Computed values

Task: estimate the TASK result for substitutional N_O near the interface of SiO2 on a Si3N4 substrate (at a depth of 1.4 Å in amorphous SiO2 from interface 2, 2-fold coordinated by Si) (remark: one site in one model; the same calculation in HSE06 missed its lab check).
Answer: effective correlation energy U_eff at charge state 0 1.32 eV

Q: What does HSE06 give for F_i near the a-Al2O3/a-InGaZnO4 interface (6.3 Å into the amorphous InGaZnO4 from interface 2, bonded to 2 In at charge +1, bonded to 2 In + 1 Zn at charge -1, Fermi level at the VBM of amorphous InGaZnO4, against F2 molecules) (remark: one site in one model; includes a wider rearrangement of the stack; the defect moves or rebonds away from this site; not converged with the cell's size; its depth differs with its charge; not checked against measurements)?
A: The ΔHf (q = -1) is -0.10 eV.

Q: What does PBEsol on HSE06 geometries give for a substitutional gold impurity at the gallium site (AuGa) in zinc-blende gallium phosphide in F-43m (charge +1, spin 3/2, about Td symmetry, nucleus: Ga with 4 P at 2.36 Å, 6.67 Å from the atom with the most spin, mean of 12 alike) (remark: the ground state is unsure; a mean over unlike nuclei or directions; not a gapped ground state in this method; the isotropic part lacks core polarization)?
A: The isotropic hf interaction constant a of ⁶⁹Ga is -2.92 MHz and the axial hyperfine coupling constant b of ⁶⁹Ga (with A∥ = a + 2b) is -0.10 MHz.

Q: What does RPBE give for diffusion of the pair of substitutional Cl and a vacancy on Ru sites along the Σ3 (112)[1-10] symmetric tilt grain boundary in CsCl-type RuAl (remark: not checked against measurements)?
A: The point-defect segregation energy from bulk RuAl (negative if exothermic) is -1.50 eV.

Task: estimate the r²SCAN+rVV10//rev-vdW-DF2 result for the splitting of surface-bound N2H4 into surface-bound NH2NH and H on the molybdenum (110) surface already carrying 2.3 ethylcyclopentadienyl ligands per square nanometer (lateral cell area: 1.75 nm²) (remark: not checked against measurements).
Answer: reaction energy for separately adsorbed reactants and products -1.43 eV

Q: What does one-shot HSE06 on r²SCAN+rVV10 orbitals and geometries give for a freestanding (001)-oriented antipolar Pbca HfO2 thin film with a thickness of 6 cation layers (planes indexed in a 10.0 Å × 5.2 Å × 5.0 Å cell, no surface passivation, 2 substitutional La (Hf site, 2nd cation layer) and 1 vacant O site per 52 Å² cell) (remark: not checked against measurements; includes a lasting rearrangement of the host; the k-mesh can miss a band edge)?
A: The ionization potential (IP) at the face nearest the dopants is 7.32 eV, the far-side ionization potential (IP) is 7.84 eV, the dopant-side electron affinity is 2.11 eV, the electron affinity χ on the far side of the film is 2.62 eV and the computed band gap (counting any surface states) is 5.21 eV.

Task: estimate the PBEsol ΔSCF on r²SCAN+rVV10 geometries result for a surface Hf atom (bonded to 4 O, and to Cl of the adsorbate; 0.8 Å below the adsorbate-free surface's top heavy atom) beside intact adsorbed AlMe2Cl on bare (001) surface of monoclinic HfO2 (θ = 0.95 nm⁻²) (remark: its lab check passed, but had no case like this; the surface is metastable, as it has a lower form; its calibration, in a metal, may not carry over; a bond of the surface opens; less sure for a transition metal in a compound).
Answer: EB(Hf 4f7/2) (adsorbate-free surface E_vac = 0, calibrated to one experimental line) 21.79 eV

Q: What does PBEsol give for the band of the C-C stretch of CH bonded to two C (mixed with the bend of CH bonded to two C; the highest in wavenumber of 3 such; 2 modes per cell) at the reacting site after the step N-H* + SiPh(OMe)3 → N-SiPh(OMe)2* + MeOH on β-Si3N4(0001) functionalized with NH2 at 6.0/nm² and NH at 6.0/nm² (A_cell = 1.5 nm²) (remark: the product may have lower forms)?
A: The mean bond distance of the stretching bonds is 1.397 angstrom.

Q: What does r²SCAN+rVV10 give for the reaction Cl* + H* → HCl(g) (recombinative desorption) at neighbouring atoms of two dimers in one row (Ge-Cl and Sn-H) on otherwise H-covered Ge(001)-2×1 (2.56 nm² cell)?
A: The ZPE correction to the reaction energy, with separated products as the final state is -0.04 eV.

Task: estimate the transition-state theory with Eckart tunneling on PW6B95-D3(BJ)//ωB97X-D3(BJ) result for the gas-phase protolysis Ru(MeCp)2 + HI → Ru(MeCp)I + MeCpH (MeCpH: 1-methylcyclopentadiene) (remark: the same calculation in ωB97M-V missed its lab check on rates).
Answer: base-10 logarithm of the limiting high-pressure rate constant k∞ in cm³ molecule⁻¹ s⁻¹ at 100 °C -29.4, base-10 logarithm of the limiting high-pressure rate constant k∞ in cm³ molecule⁻¹ s⁻¹ at 200 °C -24.8, base-10 logarithm of the limiting high-pressure rate constant k∞ in cm³ molecule⁻¹ s⁻¹ at 300 °C -22.6 and base-10 logarithm of the limiting high-pressure rate constant k∞ in cm³ molecule⁻¹ s⁻¹ at 400 °C -21.2

Q: What does HISS give for interstitial O near the interface of Al2O3 on Al0.25Ga0.75N(0001) (4.8 Å into the Al0.25Ga0.75N from interface 1, the Ga face, (0001), of Al0.25Ga0.75N against Al2O3, bonded to 2 Al + 2 Ga at charge +2, bonded to 3 Al at charge -2, Fermi level at the VBM of Al0.25Ga0.75N, against O2 molecules) (remark: one site in one model; includes a wider rearrangement of the stack; the defect moves or rebonds away from this site; not checked against measurements)?
A: The ΔHf (q = +2) is -2.49 eV, the ΔHf (q = +1) is -0.68 eV, the ΔHf (q = 0) is 0.71 eV, the ΔHf (q = -1) is 4.91 eV and the ΔHf (q = -2) is 7.89 eV.

Q: What does r²SCAN on HSE06 geometries give for N on O's site next to N on O's site in cubic Y2O3 in Ia-3 (charge +3, spin 1/2, about C1 symmetry, nucleus: Y with 5 O at 2.15 to 2.31 Å and 1 N at 2.62 Å, 3.35 Å from the atom with the most spin) (remark: the isotropic part lacks core polarization)?
A: The isotropic part of the ⁸⁹Y hyperfine tensor is -10.3 MHz and the axial component b of the ⁸⁹Y hyperfine tensor (where A∥ = a + 2b) is -1.97 MHz.

Task: estimate the r²SCAN+rVV10 result for a loss peak (mostly the O-H stretch of OH bonded to Al; the higher in wavenumber of 2 such) in the infrared difference spectrum (after less before, reacting groups only, field normal to the surface, 20 cm-1 line width) of the step Al-O-H* + HfCl4 → Al-O-HfCl3* + HCl (earlier: AlMe3 monomer binds at O-H and loses Me as CH4, then H2O replaces the grafted group's Me with OH, releasing CH4 (twice)) on (101)-oriented alpha-cristobalite SiO2 with 4.9 Q3 Si-OH surface sites per nm² (A_cell = 1.6 nm²) (remark: not checked against measurements; the product may have lower forms).
Answer: per-cell reduction in infrared intensity IIR, from peak height as a single-line equivalent 18 km/mol

Task: estimate the r²SCAN result for Pt diffusion along the (10-12)[1-210] symmetric tilt grain boundary in hcp Ru (remark: this method missed its lab check).
Answer: activation energy Q for diffusion parallel to [1-210], incl. any defect formation 3.85 eV, activation energy Q for diffusion parallel to [10-1-1], incl. any defect formation 4.14 eV, activation energy in the easiest direction minus the bulk value -1.17 eV and difference between grain-boundary and bulk activation energies plus segregation energy (lowest-barrier direction) -1.36 eV

Task: estimate the RPBE at r²SCAN's lattice result for C on Si's site next to O on C's site in 3C-SiC in F-43m (3C polytype, charge +2, C3v symmetry).
Answer: mean separation of the defect's carbon atom from 3 neighbouring carbon atoms 1.523 angstrom and average distance between the defect O atom and 3 neighboring Si atoms 1.851 angstrom

Q: What does rev-vdW-DF2 give for Ti_6 on single-layer MoTe2 (no reaction with the surface) (remark: the same calculation in r2SCAN+rVV10 missed its lab check; the flat form isn't level)?
A: The E_upright/heaped − E_flat is -1.51 eV.

Task: estimate the PBEsol result for w-ZnO:Ca with Ca at 50% of cation sites (σ = 0, monodomain, single SQS configuration, Zn24Ca24O48) (remark: the same calculation in r2SCAN+rVV10 missed its lab check).
Answer: d33,f with in-plane substrate clamping, along c 29.93 pm/V

Task: estimate the HSE06 result for polar orthorhombic (Pca21) Hf0.5Zr0.5O2 with Pr on 12.5% of the cation sites and compensating vacancies on 3.12% of the O sites (stress-free, one quasi-random Hf14Zr14Pr4O62 cell, single domain, axis 1 the long one and 3 along the polarization as counted from fluorite) (remark: not checked against measurements).
Answer: piezoelectric strain coefficient d33 -1.1 pm/V, piezoelectric strain coefficient d31 -1.6 pm/V, piezoelectric strain coefficient d32 -2.2 pm/V, piezoelectric strain coefficient d15 0.0 pm/V, piezoelectric strain coefficient d24 7.9 pm/V and d33,f with in-plane substrate clamping, along c -2.32 pm/V

Task: estimate the HSE06 result for an intact Si-O bond near the SiO2/Si interface on the (001) face (0.5 Å into the Si from interface 1, total charge 0, reaction: Si-O + H2O → Si-OH + H-O) (remark: one path at one site in one model; not checked against measurements).
Answer: formation energy of the initial state from the neutral site and gas-phase H2O -0.05 eV, energy of the transition state with respect to the neutral site plus free H2O 1.46 eV and final-state energy on the reaction path, measured from the unreacted neutral site and isolated H2O 0.75 eV

Task: estimate the transition-state theory with Eckart tunneling on PW6B95-D3(BJ)//ωB97X-D3(BJ) result for the homogeneous gas reaction in which BBr3 and SiH2I2 swap ligands to yield BBr2I and SiH2BrI (remark: not checked against measurements).
Answer: base-10 logarithm of the limiting high-pressure rate constant k∞ in cm³ molecule⁻¹ s⁻¹ at 100 °C -29.9, base-10 logarithm of the limiting high-pressure rate constant k∞ in cm³ molecule⁻¹ s⁻¹ at 200 °C -26.8, base-10 logarithm of the limiting high-pressure rate constant k∞ in cm³ molecule⁻¹ s⁻¹ at 300 °C -24.8 and base-10 logarithm of the limiting high-pressure rate constant k∞ in cm³ molecule⁻¹ s⁻¹ at 400 °C -23.3

Q: What does r²SCAN give for the complex formed by an interstitial hydrogen atom and a selenium vacancy (H(i)–V(Se)) in zinc-blende ZnSe (charge state -1) (remark: such values missed their lab check, which had only other elements)?
A: The initial-state Zn 2p core-level binding-energy shift relative to the perfect crystal, averaged over 2 atoms 1.9 Å from the defect center is -0.23 eV, the initial-state Zn 2p core-level binding-energy shift relative to the perfect crystal, averaged over 2 atoms 2.5 Å from the defect center is -0.73 eV, the initial-state Se 3d core-level binding-energy shift relative to the perfect crystal, averaged over 4 atoms 3.6 Å from the defect center is -0.30 eV, the initial-state ΔEB(Se 3d) w.r.t. perfect crystal (avg. of 2 atoms at r = 3.8 Å from defect center, lower-valued of 2 site types at this r) is -0.46 eV, the initial-state Se 3d core-level binding energy shift relative to the pristine crystal, averaged over 2 atoms at 3.8 Å from the defect center (higher value of 2 inequivalent site types at that distance) is -0.24 eV and the initial-state Zn 2p core-level binding-energy shift relative to the perfect crystal, averaged over 2 atoms 4.2 Å from the defect center is -0.26 eV.

Q: What does ωB97M-V//r²SCAN+rVV10 give for the ligand transfer F* + BCl3 → Cl* + BFCl2, which hands Cl to a top Al atom (originally bonded to 6 F) on six-coordinate site of α-AlF3(01-12) (A = 1.92 nm² per surface cell) (remark: not checked against measurements)?
A: The adsorption energy before reaction (negative if bound) is -1.07 eV, the net reaction energy including product desorption, relative to the separated reactants is -0.30 eV, the reaction energy to the adsorbed products, referenced to the separated reactants, excluding desorption is -0.86 eV and the desorption energy (E_des) of the gas-phase product is 0.56 eV.

Q: What does r²SCAN+rVV10 give for the reaction O-H* + Ta(NMe2)5 → O-Ta(NMe2)4* + HNMe2 (first ligand exchange) on OH-covered wurtzite ZnO(0001) with 5.6 bridging OH groups per nm² (lateral cell area of 1.08 nm²) (remark: the polar slab has an unscreened field)?
A: The R(H-N) in the transition-state geometry, new bond is 1.26 angstrom, the R(Ta-O) in the transition-state geometry, new bond is 2.11 angstrom, the transition-state interatomic distance of the O–H bond broken in the reaction is 1.25 angstrom, the transition-state interatomic distance of the Ta–N bond broken in the reaction is 2.32 angstrom and the lower bound on the magnitude of the imaginary frequency at the transition state is 804 cm⁻¹.

Q: What does HSE06 give for the complex formed by a substitutional zinc impurity at the gallium site and a substitutional lithium impurity at the gallium site (ZnGa–LiGa) in wurtzite gallium nitride (total spin moment of 2 μB in the +1 charge state and 1 μB in the 0 charge state)?
A: The mass-weighted atomic displacement between the relaxed +1 and 0 charge states is 2.10 amu^½ Å and the maximum atomic displacement between charge states +1 and 0 is 0.12 angstrom.